Simulation summary

* p(2×2)-reconstructed Si(100) slab (initially adsorbate-free, tilted dimers) with F added at a surface density of 3.4 nm⁻², recoil ejection of SiF from the surface, whole SiF group kicked along the outward surface normal, 3 Si–Si bonds to the surface, group's Si atom 1.52 Å below the topmost atom, 1.18 nm² cell, 0 K: r2SCAN molecular dynamics (remark: not checked against measurements) estimated outward translational kinetic energy of emitted SiF far from the surface, given a recoil of 8.549 eV 0.08 eV, estimated outward translational kinetic energy of emitted SiF far from the surface, given a recoil of 9.019 eV 0.61 eV